Computed values

| Formula | Symmetry | Theory | Result |
|---|---|---|---|
| InSrBaSbO6 | F-43m, No. 216 | r²SCAN | density 6.66 g/cm³; energy above competing phases 25 meV/atom; cohesive energy 4.95 eV/atom |
| RhTe2(110) surface | Pa-3, No. 205 | r²SCAN | work function 4.82 eV |
| Fe2Nb5VSe20 | Pm | r²SCAN+rVV10 | density 6.00 g/cm³; energy above competing phases 14 meV/atom; cohesive energy 4.39 eV/atom; states at Fermi level 0.31 per eV per atom |
| ZnIn2SeS3 | P2/m | r²SCAN+rVV10 | bulk modulus 45 GPa |